Calculated properties

LDA gives AlAgCa2Te4 (I-42m) a formation energy per atom of -0.77 eV per atom.